Relaxed structures from a DFT study of these cases:
- bulk polar (Pca21) Hf0.5Zr0.5O2; ordered alloy, stress-free
- bulk rutile IrO2; stress-free
- a shorted capacitor of polar (Pca21) Hf0.5Zr0.5O2 (001) between O-ended IrO2(100) electrodes; 6 cation planes thick, ordered alloy, rutile IrO2 strained to fit the film, abrupt single-domain model

They can include metastable forms, forms that only their symmetry keeps from distorting, and reference structures, such as a clean host or a free molecule. Many lattices were held, and may come from another functional. Learned potentials proposed many of the starting structures, and made any amorphous part.

A periodic stack of film and electrode (18 Hf, 30 Ir, 132 O and 18 Zr atoms), relaxed in r2SCAN+rVV10 with its third lattice vector free:
198
Lattice="5.2453 0 0 0.0046 15.1053 0 1.1152 3.6234 27.4206" pbc="T T T"
O 4.176 6.267 0.842
O 3.938 11.34 0.77
O 1.248 11.405 0.844
O 1.065 1.381 0.905
O 4.205 3.716 0.928
O 1.588 6.286 0.882
O 1.604 8.859 0.953
O 4.119 13.854 1.092
O 4.278 8.8 1.187
O 1.484 13.956 1.198
O 3.749 1.243 1.305
O 1.533 3.779 1.348
Zr 2.806 10.263 2.148
Zr 2.929 5.154 2.196
Hf 0.324 7.39 2.17
Hf 0.139 12.539 2.213
Hf 5.215 2.491 2.44
Zr 2.63 15.089 2.49
O 4.486 6.136 3.323
O 1.836 6.452 3.349
O 4.383 11.19 3.338
O 1.77 11.572 3.279
O 1.537 1.384 3.424
O 3.546 3.721 3.538
O 0.647 8.676 3.724
O 0.837 13.885 3.715
O 4.158 1.229 3.751
O 0.857 3.736 3.821
O 3.227 9.019 3.781
O 3.492 13.819 3.799
Zr 2.353 2.6 4.884
Zr 2.227 7.697 4.947
Hf 4.807 9.897 4.905
Hf 4.959 4.962 4.957
Zr 2.266 12.606 4.99
Hf 4.906 14.946 5.026
O 3.255 6.081 5.725
O 0.637 11.446 5.722
O 0.798 1.268 6.007
O 0.686 6.421 6.032
O 3.869 3.688 6.112
O 3.342 11.17 6.065
O 3.442 1.217 6.213
O 1.209 3.778 6.267
O 3.803 8.637 6.302
O 1.164 8.945 6.307
O 1.15 13.825 6.304
O 3.773 13.76 6.351
Zr 2.381 5.123 7.284
Hf 4.992 12.363 7.312
Hf 4.915 2.424 7.41
Zr 2.288 15.166 7.387
Hf 5.141 7.651 7.571
Zr 2.495 9.954 7.624
O 4.116 6.079 8.333
O 1.509 11.581 8.305
O 1.169 1.309 8.472
O 1.5 6.538 8.489
O 4.157 10.998 8.545
O 3.235 3.723 8.563
O 3.792 1.266 8.787
O 0.638 3.729 8.789
O 3.479 8.576 8.927
O 0.832 8.981 8.918
O 5.447 13.66 8.863
O 2.855 14.011 9.019
Zr 2.109 2.481 9.852
Hf 4.666 4.894 9.855
Zr 1.835 12.628 10.059
Hf 4.429 14.887 10.126
Zr 2.025 7.606 10.199
Hf 4.568 9.886 10.265
O 2.866 10.982 10.812
O 3.511 3.695 11.014
O 0.588 6.203 10.955
O 0.574 16.333 10.969
O 3.251 6.17 11.199
O 0.887 3.67 11.35
O 0.633 13.854 11.295
O 0.755 8.701 11.44
O 5.661 11.304 11.36
O 3.18 16.334 11.366
O 3.343 13.697 11.534
O 3.383 8.684 11.551
Hf 4.672 2.519 12.313
Zr 1.764 15.226 12.416
Zr 2.126 4.856 12.462
Hf 4.73 7.226 12.481
Zr 1.995 10.125 12.587
Hf 4.866 12.709 12.762
O 1.16 6.32 13.447
O 3.348 11.344 13.392
O 5.214 16.015 13.406
O 3.176 3.45 13.475
O 1.342 13.584 13.621
O 4.725 8.642 13.797
O 3.74 5.97 13.865
O 5.704 3.501 13.977
O 5.8 11.118 14.134
O 2.145 8.717 14.172
O 2.347 16.08 14.246
O 4.018 13.652 14.375
Ir 4.111 4.289 15.034
Ir 2.29 6.866 15.041
Ir 0.686 16.864 15.094
Ir 5.802 9.35 15.177
Ir 4.118 11.831 15.215
Ir 2.357 14.312 15.201
O 4.316 2.548 15.935
O 2.491 5.069 15.886
O 0.757 7.603 16.03
O 0.782 15.121 16.025
O 4.225 10.063 16.062
O 2.505 12.552 16.072
O 5.141 5.071 16.532
O 1.673 2.562 16.58
O 3.36 7.544 16.573
O 1.618 10.08 16.66
O 5.118 12.572 16.731
O 3.407 15.12 16.653
Ir 1.516 4.338 17.421
Ir 3.3 16.934 17.446
Ir 4.965 6.808 17.462
Ir 3.206 9.301 17.515
Ir 5.02 14.389 17.514
Ir 1.497 11.833 17.553
O 3.142 3.61 18.305
O 1.342 6.083 18.332
O 4.907 16.194 18.339
O 4.81 8.554 18.378
O 3.089 11.065 18.412
O 1.376 13.632 18.394
O 5.771 3.607 18.959
O 3.962 6.08 18.977
O 2.191 8.562 19.011
O 5.714 11.083 19.028
O 4.011 13.634 19.004
O 2.298 16.192 18.964
Ir 4.143 4.316 19.849
Ir 5.934 16.94 19.839
Ir 2.34 6.791 19.868
Ir 5.824 9.301 19.88
Ir 4.112 11.851 19.875
Ir 2.417 14.412 19.854
O 2.514 5.021 20.74
O 4.22 10.064 20.749
O 2.514 12.627 20.73
O 6.067 15.177 20.717
O 4.327 17.663 20.728
O 5.966 7.521 20.754
O 5.147 12.648 21.318
O 3.458 15.18 21.323
O 5.145 5.016 21.396
O 3.349 7.523 21.383
O 1.601 10.073 21.352
O 1.711 17.659 21.358
Ir 3.192 9.307 22.237
Ir 1.472 11.863 22.2
Ir 5.046 14.421 22.198
Ir 3.324 16.93 22.237
Ir 1.528 4.292 22.28
Ir 4.958 6.785 22.274
O 1.333 6.052 23.147
O 4.786 8.571 23.115
O 3.051 11.094 23.076
O 1.365 13.625 23.079
O 4.915 16.178 23.148
O 3.152 3.559 23.176
O 4.002 13.626 23.602
O 2.28 16.123 23.638
O 2.15 8.577 23.711
O 5.674 11.122 23.659
O 5.804 3.544 23.8
O 3.941 6.058 23.774
Ir 4.097 11.892 24.52
Ir 2.47 14.383 24.513
Ir 2.335 6.839 24.636
Ir 5.834 9.392 24.573
Ir 4.21 4.325 24.679
Ir 6.038 16.878 24.662
O 5.945 7.636 25.539
O 4.205 10.138 25.495
O 2.503 12.679 25.586
O 6.197 15.056 25.564
O 2.643 5.105 25.716
O 3.606 15.106 25.841
O 4.631 17.777 25.847
O 1.541 10.114 26.069
O 5.082 12.593 26.108
O 5.202 5.102 26.223
O 1.967 17.437 26.187
O 3.148 7.664 26.277
Hf 1.218 13.626 27.158
Zr 3.695 16.442 27.213
Hf 6.26 3.709 27.296
Hf 1.499 8.488 27.302
Zr 4.069 11.258 27.285
Zr 3.749 6.064 27.409
